## Y₅Zn₂In in I4/mcm
r2SCAN results
site moments (In): 0.04 μB

## NaNpF6 in Fm-3m
r²SCAN+U results
site moments (Np): 1.78 μB

## CsCuUS4 in P21/m
r²SCAN+rVV10 results
site moments (Cu): -0.05 μB
site moments (U): 1.34 μB

## Ti2MnRu in P4/mmm
r2SCAN results
site moments (Ti): -0.48 μB
site moments (Mn): 1.76 μB
site moments (Ru): 0.20 μB

## La₃UO₇ in Cmcm
r²SCAN+U results
site moments (U): 0.88 μB

## Cs₃Na₂VF₉ in C2/m
r²SCAN+U results
site moments (V): 0.79 μB

## K4Ce3PaS8 in R-3m
r²SCAN+rVV10 results
site moments (Ce): 1.06 μB
site moments (Pa): 1.14 μB

## Sr₄InGa₂ in R3̄m
r2SCAN results
site moments (In): -0.17 μB
site moments (Ga): 0.33 μB